ferroelectric Pca2_1 HfO2(111) film sandwiched between Ru(0001) electrodes under short-circuit conditions, 6 cation planes thick, hcp Ru strained to fit the film, abrupt single-domain model, polarization counted from cubic fluorite, with 1/2 O removed for each outermost cation at its top interface, at the top electrode by PBEsol on r2SCAN+rVV10 geometries (remark: the same calculation in r2SCAN+rVV10 missed its lab check; includes any change in the interface's bonding) => electron barrier with polarization pointing away from the electrode minus that with it pointing toward the electrode 0.08 eV
Rh_i in amorphous GeSe2, charge state +3, EF at midgap, averaged over the lowest-energy site of each cell by DFT (r2SCAN) (remark: not checked against measurements; a learned potential made the glass; the guest binds to a flaw of the glass in some cells; the glass settled further in some cells) => solution energy referenced to bulk Rh 2.17 eV, insertion energy relative to an isolated Rh atom -3.23 eV
H/Ge(111) at a coverage of one H on every top-layer Ge atom, etch step (*Ge)GeCl3 + HCl(g) → *GeH + GeCl4(g) (HCl breaking the last Ge-Ge back bond), 1.25 nm² surface cell by HSE06-D3(BJ)//r2SCAN+rVV10 with a ωB97M-V cluster correction (remark: r2SCAN+rVV10 missed its lab check on barriers) => E_act (adsorbed reactants → TS) 2.58 eV, TS energy relative to isolated reactants 2.34 eV, Ea,rev (from adsorbed products) 2.09 eV, effective barrier (largest energy rise from an earlier to a later state along the pathway, including desorption) 2.58 eV
adsorbate-free Co (0001) facet, C atom (in C4O4W; bonded to O and W, and to 2 Co of the surface) of the adsorbed product of the step W(CO)5* → W(CO)4* + CO* (earlier: W(CO)6 dissociates at its bond to CO), surface coverage 1.19 nm⁻² by r2SCAN+rVV10 (remark: the product may have lower forms) => carbon–oxygen bond length 1.21 Å, carbon–tungsten bond length 2.09 Å, minimum C–Co bond distance to the substrate 1.95 Å, d_max(C–Co) to the surface 2.41 Å, z − z(top heavy atom of the adsorbate-free surface) 1.8 Å
initially bare Ru(0001), then modified (added O: 1.3 per nm²), recoil ejection of Ru from the surface, kick along the outward normal to the Ru atom, which has 9 Ru-Ru and 1 Ru-O bonds to the surface and lies 1.09 Å below the highest atom, 0.76 nm² cell at 0 K by r2SCAN molecular dynamics (remark: this method missed its lab check on differences between elements' cohesive energies; it probably has to squeeze past another atom) => recoil ejection threshold 9.01 eV, recoil threshold in units of the frozen-atom removal energy 1.08
polar orthorhombic HfO2 (Pca2₁) with N on 3.12% of anion sites, charge-compensated by vacancies on 1.56% of O sites, (001) film, ε_biaxial = -2%, Hf32O61N2 per cell by DFT (LDA) (remark: not checked against measurements) => lattice parameter a 5.075 Å, b-axis lattice constant 4.880 Å, cell parameter c 5.088 Å
zinc-blende gallium(III) phosphide, N_P–Si_Ga, charge 0, spin 1/2, about Cs symmetry, nucleus: Si with 1 N at 1.83 Å and 3 P at 2.32 to 2.33 Å, part of the defect and with the most spin by DD-PBE0 on HSE06 geometries (remark: probably depends on the cell's size; the isotropic part lacks core polarization) => ²⁹Si isotropic hyperfine coupling constant -258 MHz, axial spin-dipolar term b of the ²⁹Si A-tensor (A∥ = a_iso + 2b) -2.91 MHz
amorphous In-Zn oxide (In:Zn = 1:3), O atom (neighbours Zn at 1.90 Å (which has 3 O), Zn at 2.01 Å (4 O), Zn at 2.02 Å (4 O), Zn at 2.04 Å (4 O); 2.41 Å from the defect) at an O vacancy (charge +2; the missing O was bonded to 4 Zn; nearest metals Zn at 1.9 Å, Zn at 2.1 Å, Zn at 2.4 Å, Zn at 2.9 Å and Zn at 2.9 Å) by r2SCAN with a full core hole (remark: such values missed their lab check; a learned potential made the glass) => ΔE_onset (O K-edge XAS, relative to the same atom without the defect) 0.06 eV, centre-of-gravity shift of the O K-edge absorption spectrum with respect to the same atom in the defect-free cell -0.09 eV
AlN, layered hexagonal, buckling suppressed by constraint, cation-site dopants Sr (8.33%) and Sn (8.33%), fully relaxed, single Al40Sr4Sn4N48 SQS by r2SCAN+rVV10 => effective number of nearest neighbors of N 4.0, mean bond distance of N to its bonded neighbours 1.970 Å
the reaction Hf(cyclo[C(CH2)CHCHCHCH])(CH3O)(MeCp)(CH3)* → Hf(CH3O)(MeCp)(CH3)* + cyclo[C(CH2)CHCHCHCH]* on Hf/N-terminated HfN(100) by harmonic transition-state theory on RPBE//rev-vdW-DF2 (remark: an adsorbate's ring lies on the surface, and has nearly left its metal; the saddle has no imaginary mode on a rigid slab) => decadic logarithm of the forward rate coefficient in s⁻¹ at 200 °C 11.0, decadic logarithm of the forward rate coefficient in s⁻¹ at 300 °C 11.4, decadic logarithm of the forward rate coefficient in s⁻¹ at 400 °C 11.7
the gas-phase ligand exchange TiH(CH3)Cp2 + SiH4 → TiH2Cp2 + SiH3CH3 by ωB97X-D3(BJ) => entropy of reaction at 298 K and 1 bar 8.3 J/(mol K), ΔZPVE from reactants to products 0.7 kJ mol⁻¹
NiCp(NO) adsorbed on Al/Ni-terminated NiAl(110) precovered with 3.0 (Cp) per nm², 1.64 nm² cell by r2SCAN+rVV10//rev-vdW-DF2 (remark: the same calculation in rev-vdW-DF2 missed its lab check on clean surfaces) => adsorption energy ΔE_ads (exothermic negative) -1.95 eV
amorphous In-Ga oxide (In:Ga = 2:1), In atom (bonded to 5 O and 1 H; to 5 O without the defect; 2.28 Å from the defect) at interstitial H (charge -1; as H on metal; nearest metals Ga at 1.6 Å, In at 2.3 Å, In at 2.9 Å, In at 3.5 Å and In at 3.6 Å) by DFT (r2SCAN) (remark: not checked against measurements; a learned potential made the glass; usually not the lowest form at this charge; includes a lasting rearrangement of the glass; without the cell's charged background, about 0.2 eV higher per unit of positive charge; with the core hole its sign may differ) => In 1s binding energy shift in the initial-state approximation, relative to the In mean in the pristine film 0.19 eV, ΔEB(In 1s, initial state) with respect to the same site in the defect-free cell 0.16 eV
conversion of [Pt(NH3)(OH)4(H2O)] to [Pt(NH3)2(OH)4] in water with uptake of NH3 and release of H2O by ωB97M-V/C-PCM//B3LYP-D4 with no outer waters (remark: not checked against measurements, and ωB97M-V/SMD's mean absolute error on binding constants is 9.3 log units) => decimal logarithm of the equilibrium constant K at 25 °C 12.0
SiHCl3 adsorbed on a silicon-terminated TaSi2(10-12) slab precovered with 7.9 bromine atoms per nm², surface cell area 1.53 nm² by rev-vdW-DF2 (remark: the surface itself rearranges; the layer has a lower arrangement that the search missed; may include a further rebuilding of the surface) => d_max(Cl-Si) within the adsorbate 2.05 Å, internal Si-H bond length of the adsorbate 1.48 Å
interstitial O atom in the vicinity of the a-ZrO2/a-Al2O3 interface, at a depth of 2.6 Å in amorphous Al2O3 from interface 2, bonded to 2 Al + 1 O for q = +2 and to 3 Al for q = -2 by TASK (remark: one site in one model; the defect moves or rebonds away from this site; its depth differs with its charge; the same calculation in HSE06 missed its lab check) => U_eff (q = 0) 1.01 eV
bare Cu(111), C atom (bonded to 3 H and C) of intact adsorbed AlH3(NEtMe2), coverage 1.14 per nm² by r2SCAN on r2SCAN+rVV10 geometries (remark: at best metastable, as a reacted form is lower; the hole is probably overscreened in this small cell; a charge-transfer final state, so the main line may lie higher) => C Bader charge (core-hole state, incl. hole charge) -1.14 e, number of electrons gained by the adsorbate on core-hole formation from Bader analysis, which overestimates the charge transfer 0.55
clean α-Al2O3(1-102) slab, surface Al atom (bonded to 5 O, and to O of the adsorbate; 0.3 Å below the adsorbate-free surface's top heavy atom; one of 2 alike) beside intact adsorbed acetylacetone (enol), surface coverage 0.82 nm⁻² by r2SCAN on r2SCAN+rVV10 geometries (remark: at best metastable, as a reacted form is lower) => ground-state Bader charge of Al 2.52 e, Al Bader charge (core-hole state, incl. hole charge) 2.98 e, max–min spread in initial-state Al 2p3/2 chemical shifts among like atoms 0.10 eV
ligand redistribution GaH(CH3)2(g) + SiH4(g) → GaH2(CH3)(g) + SiH3CH3(g) by ωB97X-D3(BJ) => interatomic distance R(Ga-H) of the newly created bond in the first product 1.57 Å, first-product Mayer bond order for the newly created Ga–H bond 0.95, Hirshfeld stockholder charge on the first product's gallium atom 0.43 e, Si-C distance (new bond, second product) 1.87 Å, Mayer bond order of the new Si-C bond in the second product 1.10, Hirshfeld charge of the silicon atom in the second product 0.31 e
amorphous In-Ga-Zn oxide (In:Ga:Zn = 1:2:1), O atom (bonded to 1 In, 1 Ga and 2 Zn; 2.76 Å from the defect) at an O vacancy holding one H (charge +1; as H on metal; the missing O was bonded to 2 In and 1 Ga; nearest metals Ga at 1.9 Å, In at 2.3 Å, In at 2.3 Å, Zn at 3.0 Å and In at 3.7 Å) by LAK on r2SCAN geometries (remark: such values missed their lab check; a learned potential made the glass) => ¹⁷O quadrupole coupling constant (C_Q) 3.54 MHz
amorphous InGaZnO_x (In/Ga/Zn molar ratio 1/1/2), O atom (bonded to 2 Ga and 1 Zn; 2.77 Å from the defect) at an O vacancy (charge 0; the missing O was bonded to 2 Ga and 1 Zn; nearest metals Ga at 1.5 Å, Ga at 1.7 Å, Zn at 2.0 Å, Zn at 3.5 Å and Ga at 3.6 Å) by LAK on r2SCAN geometries (remark: such values missed their lab check; a learned potential made the glass) => ¹⁷O quadrupole coupling constant (C_Q) 4.55 MHz
O vacancy near the interface of SiO2 on relaxed Si0.25Ge0.75(001), 0.1 Å into the Si0.25Ge0.75 from interface 1, total charge 0, reaction: Si-Si + H2 → Si-H + H-Si by r2SCAN+rVV10 (remark: one path at one site in one model; may include a change elsewhere in the stack; the reactants have a lower arrangement; not checked against measurements) => Ea,fwd 2.18 eV, reaction energy ΔEr (EFS − EIS) 0.21 eV
amorphous InZnO_x (In/Zn = 1/1), O atom (bonded to 3 In and 1 Zn at 1.97 to 2.32 Å), quenched sample no. 6, free of defects by DFT (r2SCAN) (remark: such values missed their lab check; a learned potential made the glass) => ¹⁷O quadrupole coupling constant (C_Q) 2.49 MHz, EFG tensor asymmetry 0.59
diamond cubic Si in Fd-3m, Bi on Si's site next to S on Si's site, net spin 0 μB at charge +1 and 1 μB at charge 0 by HISS (remark: it has rearranged away from the named sites; such values missed their lab check) => free-to-bound emission linewidth at 0 K (hole capture in charge state 0) 0.08 eV
rutile SnO2 in P42/mnm, N on O's site next to N on O's site, charge +1, spin 1/2, about C1 symmetry, nucleus: Sn with 5 O at 2.05 to 2.07 Å and 1 N at 2.23 Å, 3.24 Å from the atom with the most spin by r2SCAN on HSE06 geometries (remark: this charge is never the stable one) => ∫(ρ↑ − ρ↓) dV over the atom's Voronoi cell 0.029 electrons
dissociation of adsorbed CH3C(O)2CHC(CH3)O into adsorbed acetylacetonate and adsorbed O on Rh(100), acac: acetylacetonate by rev-vdW-DF2 (remark: not checked against measurements) => surface reaction energy ΔE, each adsorbate in its own cell -0.57 eV
free-standing Hf0.5Zr0.5O2 slab (parent phase: antipolar orthorhombic Pbca, orientation: (100), cation layers: 6), 1 NH-for-O substitution(s) per 27 Å² surface cell on each side, layer-by-layer Hf/Zr ordering, indices of the 10.0 × 5.2 × 5.1 Å bulk cell by HSE06 on r2SCAN+rVV10 geometries (remark: not checked against measurements; the bare film is only metastable; sensitive to the arrangement of H) => Δ(E_vac − E_VBM) relative to the bare film (bulk VBM, mean of the two faces) -0.85 eV
B4 zinc(II) oxide, N_O–Li_i, charge +1, spin 1/2, about Cs symmetry, nucleus: O with 1 Li at 1.92 Å and 4 Zn at 2.02 to 2.08 Å, 3.03 Å from the atom with the most spin, mean of 2 alike by hybrid DFT (HSE06) => ¹⁷O Fermi contact term -6.39 MHz, ¹⁷O dipolar hyperfine coupling T (A∥ = a_iso + 2T) -3.73 MHz, eQV_zz/h at the ¹⁷O nucleus 0.34 MHz, asymmetry parameter of the electric-field-gradient (EFG) tensor 0.07, ∫(ρ↑ − ρ↓) dV over the atom's Voronoi cell 0.020 electrons, net s-electron spin within the atom's projector augmented-wave sphere 0.001 electrons
the gas-phase dissociative electron attachment e⁻ + Co(C2Me2)(CO)2(NO) → Co(C2Me2)(CO)2⁻ + NO, C2Me2: 2-butyne by ωB97M-V//ωB97X-D3(BJ) (remark: not checked against measurements; the double hybrid and the other functionals disagree; spin-contaminated) => 0 K thermochemical limit for the reaction -0.38 eV
amorphous InZnO_x (In/Zn = 1/5), Zn atom (neighbours O at 1.95, 1.96, 2.05, 2.12 and 2.45 Å; nearest metal Zn at 2.87 Å; 5.66 Å from the defect) at an O vacancy holding one H (charge 0; as H on metal; the missing O was bonded to 3 In; nearest metals In at 2.1 Å, In at 2.2 Å, In at 2.8 Å, In at 3.5 Å and Zn at 3.6 Å) by LAK on r2SCAN geometries (remark: not checked against measurements; a learned potential made the glass; it may ionize in a larger cell; the isotropic part lacks core polarization; this form is never the stable one in HSE06) => a_iso(⁶⁷Zn) 7.1 MHz, zinc-67 principal hyperfine parameter A of smallest magnitude 6.4 MHz, intermediate-magnitude ⁶⁷Zn A-tensor principal component 6.6 MHz, largest-magnitude principal component of the zinc-67 hyperfine interaction 8.4 MHz
m-phase HfO2 (P21/c) containing strontium at 6.25% and tantalum at 12.5% of all cations, fully relaxed, single Hf26Ta4Sr2O64 SQS by DFT (r2SCAN) (remark: not checked against measurements) => average high-frequency dielectric constant ε∞ 4.61
the reaction Si3H8* → SiH3SiH2SiH2* + H* on Co/Si-terminated CoSi(100) precovered with 0.6 iPr-dad per nm², 1.56 nm² cell, iPr-dad: 1,4-diisopropyl-1,4-diazabutadiene by optB88-vdW//rev-vdW-DF2 (remark: the same calculation in rev-vdW-DF2 missed its lab check on clean surfaces' barriers; an adsorbed state may be short-lived) => reverse activation barrier from the separately adsorbed products 0.63 eV